First-principles data

1. amorphous InGaZnO4 of low density (4.75 g/cm³), O atom (bonded to 3 In at 2.00 to 2.09 Å), defect-free, quenched sample 5: HSE06 on r²SCAN geometries (remark: such values missed their lab check; a learned potential made the glass) ¹⁷O quadrupole coupling constant (C_Q) 5.37 MHz
2. a-In2O3, O atom (bonded to 3 In at 2.12 to 2.13 Å), defect-free, quenched sample 4: r²SCAN with semicore states (remark: such values missed their lab check; a learned potential made the glass) ¹⁷O quadrupole coupling constant (C_Q) 2.62 MHz
3. amorphous indium-gallium oxide (1:1 In:Ga), O atom (bonded to 2 In and 1 Ga; 3.33 Å from the defect) at an O vacancy (charge 0; the missing O was bonded to 2 In and 1 Ga; nearest metals Ga at 1.5 Å, In at 1.7 Å, In at 2.7 Å, Ga at 3.1 Å and Ga at 3.2 Å): HSE06 on r²SCAN geometries (remark: such values missed their lab check; a learned potential made the glass) ¹⁷O quadrupole coupling constant (C_Q) -3.05 MHz
4. amorphous 3:1:2 indium-gallium-zinc oxide, O atom (bonded to 1 In, 1 Ga and 2 Zn; 3.92 Å from the defect) at interstitial H (charge -1; as a hydroxyl; nearest metals Ga at 2.5 Å, In at 2.8 Å, Zn at 2.8 Å, Zn at 3.2 Å and Ga at 3.3 Å): LAK on r²SCAN geometries (remark: such values missed their lab check; a learned potential made the glass; it may ionize in a larger cell; metals trap two of the electrons, and in HSE06 such forms are almost never as stable as charge +1) ¹⁷O quadrupole coupling constant (C_Q) 1.73 MHz
5. amorphous 1:3:2 indium-gallium-zinc oxide, O atom (bonded to 1 In, 1 Ga and 1 Zn at 1.82 to 2.05 Å), defect-free, quenched sample 3: LAK on r²SCAN geometries (remark: such values missed their lab check; a learned potential made the glass) ¹⁷O quadrupole coupling constant (C_Q) 4.22 MHz
6. amorphous In-Ga-Zn oxide (In:Ga:Zn = 2:1:3), O atom (bonded to 1 In and 3 Zn; 2.74 Å from the defect) at an O vacancy holding two H (charge 0; as two H on metals; the missing O was bonded to 1 In and 2 Zn; nearest metals Zn at 2.2 Å, In at 2.2 Å, Zn at 2.4 Å, In at 2.9 Å and Zn at 3.2 Å): LAK on r²SCAN geometries (remark: such values missed their lab check; a learned potential made the glass) ¹⁷O quadrupole coupling constant (C_Q) -1.15 MHz
7. amorphous 2:1:1 indium-gallium-zinc oxide, O atom (bonded to 1 In, 1 Ga and 1 Zn at 1.84 to 2.03 Å), defect-free, quenched sample 3: HSE06 on r²SCAN geometries (remark: such values missed their lab check; a learned potential made the glass) ¹⁷O quadrupole coupling constant (C_Q) 3.94 MHz